First-principles data

Task: estimate the GGA-PBEsol result for Ca7In3O2 [Cmmm].
Answer: atomic volume 23.0 Å³/atom